Calculated properties

DFT-r2SCAN gives tetragonal MnFeCoNi (space group I-4m2) a magnetic moment of 2.1 μB per atom. In the lab, MnFeCoNi (fcc, Fm-3m) shows a saturation moment per atom of 0.19 μB (as-cast, not at 0 K).
vdW-DF-cx predicts that a two-dimensional crystal of monoclinic ordered Hf₀.₅Ti₀.₅VSe₄ (space group C2/m) (1-layer) has a magnetic moment of 0.2 μB per atom.
DFT-PBEsol gives monoclinic ordered ScMnSi₀.₂₅Ge₀.₇₅ (space group Pm) (remark: not the ground state) a magnetic moment of 0.6 μB per atom.
BEEF-vdW predicts that the cubic MnCu₂Ga(110) surface (space group Fm-3m) (4.1 Å thick film) has a magnetic moment of 1.1 μB per atom.